At the CHGNet 0.3.0 (machine-learned potential) level, CoInMn2 [F-43m, No. 216] (-1.5% biaxial strain in the (111) plane, other dimensions held) (remark: not the ground state) shows an E_strain of 5.075 meV/atom and an average of the two in-plane principal stresses (tension taken as positive) of -3.695 GPa.

According to MS2, AsGa2InSb2 [P3m1, No. 156] (-3.6% biaxial strain in the (0001) plane, other dimensions held) has an average DOS within approximately ±0.2 eV of the Fermi level of 0.078 states/eV per atom.

According to DSH+SOC, AgGeO5Ta [C2/c, No. 15] has a calculated smallest direct gap of 5.375 eV.

At the EAM (force field) level, AuTa4 [I4/m, No. 87] (-1% biaxial strain in the (110) plane) shows an average volume per atom of 18.2 Å³/atom.

At the HISS level, La4Pt2Cu5Ag [Fmm2] (remark: doubtful: the cell and its end members may not have kept one structure) shows a mixing enthalpy with respect to Pmm2 La2PtCu3 and Pmm2 La2PtAg3 of 0.631 meV/atom.

According to PET-OMAD-S (machine-learned potential), In2GaN2As [P3m1] has an elastic stiffness c44 of 25.97 GPa, a Poisson's ratio (Hill) of 0.378, a Vickers hardness (empirical model) of 3.639 GPa, a vL (polycrystal) of 4.390 km s⁻¹, an isotropic aggregate VS of 1.948 km s⁻¹ and a ΘD (elastic) of 251.9 K.

At the PET-OMAD-S (machine-learned potential) level, ordered Mg0.5Zn0.5O [Cmmm, No. 65] (-1.5% biaxial strain in the (001) plane) shows a mean κ_lat (T = 300 K) of 22.76 W/(m K) and a lattice thermal conductivity (κxx + κyy + κzz)/3 at room temperature with one isotope per element of 24.08 W/(m K).

At the PET-OMAD-S (machine-learned potential) level, HfSnTe4 [I-4] shows a bulk modulus B of 11 GPa.

According to HISS, Cu2LaNi3 [P6/mmm, No. 191] has an average volume per atom of 14.6 Å³/atom.

According to rVV10, ordered Sb2Se0.5S0.5 [P-1, No. 2] has a lowest zone-center optical phonon frequency (negative if imaginary) of 32.47 cm-1.

At the PBEsol level, MoS4Zr [Pmmn, No. 59] (remark: doubtful: it includes the strain energy of another functional's geometry) shows a formation energy from the elements of -1.09 eV per atom.

At the rVV10 level, BrHIY [P6_3mc, No. 186] shows a formation energy from the elements of -1.62 eV per atom.

According to PBEsol, HfMn6TiV4 [I4/mmm, No. 139] has a mixing enthalpy with respect to P4/mmm TiV2Mn3 and P4/mmm HfV2Mn3 of 6.190 meV/atom, a Poisson's ratio (Hill) of 0.303, a vL (polycrystal) of 6.497 km s⁻¹, an isotropic aggregate VS of 3.450 km s⁻¹ and a ΘD (elastic) of 498.1 K.

According to HSE06, MoNiSi3Zr [Amm2, No. 38] has a lowest zone-center optical phonon frequency (negative if imaginary) of 144.4 cm-1.

At the MACE-MPA-0+D3(BJ) (machine-learned potential) level, AsITe [P6_3mc, No. 186] shows a formation energy from the elements of -0.29 eV per atom.

At the PBEsol level, BaYZn [P4/mmm, No. 123] shows a formation energy from the elements of -0.06 eV per atom.